DFT results

SrFeGe [P21/m] was studied in DFT (r2SCAN), where its ΔE_f equals -0.29 eV per atom. Within DFT (r2SCAN), MgH2 [Fd-3m] is found to have a ΔE_f of -0.19 eV per atom. When MgH2 (P42/mnm) is measured, the formation enthalpy is -75.3 kJ/mol (298.15 K). Within hybrid DFT (HSE06), Rb6Ag2OS [Fm-3m] is found to have a ΔE_f of -0.51 eV per atom. Ag2PdBr6 [P-31m] was studied in HSEsol, where its ΔE_f equals -0.32 eV per atom. TiVN2 [R-3m] (spin polarization neglected) was studied in DFT (r2SCAN), where its ΔE_f equals -1.56 eV per atom. Within DFT (r2SCAN), La2O3 [Pnma] is found to have a ΔE_f of -3.61 eV per atom. As measured, La2O3 (hexagonal, P-3m1) has a formation enthalpy of -428.6 kcal/mol (298 K). Ta2NbB4S2 [P3m1] was studied in r2SCAN+rVV10, where its ΔE_f equals -0.94 eV per atom. BaRu2O5F2 [C2] was studied in r2SCAN+rVV10, where its ΔE_f equals -1.56 eV per atom. Within DFT-PBE, spinel MnCr2O4 is found to have a ΔE_f of -1.84 eV per atom. Within r2SCAN+rVV10, Tl2Zr5Se8Br6 [P-3] is found to have a ΔE_f of -1.47 eV per atom. Within DFT-PBE, Zr7Ge2As2Te6 [R-3m] is found to have a ΔE_f of -0.93 eV per atom. Within r2SCAN+U, zircon-type SmCrO4 is found to have a ΔE_f of -2.78 eV per atom. LaBi [Fm-3m] was studied in r2SCAN+rVV10, where its ΔE_f equals -1.30 eV per atom. In the lab, it shows a formation enthalpy of -53 kcal/mol (NaCl type). Hf2ZnAl3 [R-3m] was studied in DFT (r2SCAN), where its ΔE_f equals -0.50 eV per atom. Sr2MnMoO5 [Ima2] was studied in r2SCAN+U, where its ΔE_f equals -2.56 eV per atom. Within DFT (r2SCAN), K3Sc2Sb3 [C2/m] is found to have a ΔE_f of -0.73 eV per atom.